Compound & Symmetry & Case & Functional & Result \\
\hline
triclinic Ge$_{2}$SbSe$_{3}$ & P$\bar{1}$ & As$_{Ge}$ (3-fold site), 1/12 substitution & rVV10 & density of states within about 0.4 eV of the Fermi level 0.217 states/eV per atom \\
monoclinic La$_{2}$YLuO$_{6}$ & P2$_{1}$/c & - & HISS & theoretical widest gap near the Fermi level 7.205 eV; theoretical gap between filled and empty levels 7.205 eV \\
rhombohedral TiZn$_{6}$ & R$\bar{3}$m & - & r2SCAN & lattice constant a 4.197 Å; lattice constant c 20.83 Å \\
trigonal Ag$_{3}$Cu$_{2}$Al$_{3}$ & P3m1 & - & r2SCAN+D4 & density of states within about 0.2 eV of the Fermi level 0.290 states/eV per atom \\